Computed values

- BaPbSn2O6 in P4/mmm: DFT-PBE lattice constant a 4.159 Å, lattice constant c 8.308 Å, density 7.833 g/cm³, mean distance to the nearest neighbour 2.244 Å, shortest distance from Sn to its first shell of neighbours 2.054 Å, longest distance from Sn to its first shell of neighbours 2.100 Å
- Al2AsPO8 in I-4, +2.4% isotropic strain within the (001) plane: DFT-PBEsol lattice constant a 7.357 Å, lattice constant c 14.79 Å, density 2.389 g/cm³, mean distance to the nearest neighbour 1.636 Å, shortest distance from P to its first shell of neighbours 1.534 Å, longest distance from P to its first shell of neighbours 1.535 Å
- BaPd2SbBi in Pmm2, -1.2% isotropic strain within the (001) plane: DFT-PBE lattice constant a 4.810 Å, lattice constant b 4.820 Å, lattice constant c 11.12 Å, density 8.771 g/cm³, mean distance to the nearest neighbour 2.924 Å, shortest distance from Pd to its first shell of neighbours 2.715 Å
- SnSSe in P3m1, P3m1 ordered phase, 20% dissimilar pairs: r2SCAN+D3(BJ) lattice constant a 3.743 Å, lattice constant c 30.42 Å, density 5.168 g/cm³, mean distance to the nearest neighbour 2.638 Å
- ordered GeS0.5Se0.5 in R-3m: DFT-PBEsol lattice constant a 3.855 Å, lattice constant c 18.86 Å, density 5.259 g/cm³, mean distance to the nearest neighbour 2.706 Å
- SrTiPt2Ga2 in Imm2, at 0.5 GPa: DFT-PBE lattice constant a 3.794 Å, lattice constant b 8.574 Å, lattice constant c 7.358 Å, density 9.228 g/cm³, mean distance to the nearest neighbour 2.683 Å
- GeSi2 in Imma, at 3 GPa: DFT-PBEsol lattice constant a 3.859 Å, lattice constant b 11.58 Å, lattice constant c 5.455 Å, density 3.509 g/cm³, mean distance to the nearest neighbour 2.347 Å, shortest distance from Si to its first shell of neighbours 2.330 Å
- Pb2SeTe in P4mm, +0.5% uniaxial strain along [001]: DFT (r2SCAN) lattice constant a 4.500 Å, lattice constant c 6.488 Å, density 7.850 g/cm³, mean distance to the nearest neighbour 3.028 Å, shortest distance from Te to its first shell of neighbours 3.143 Å, longest distance from Te to its first shell of neighbours 3.345 Å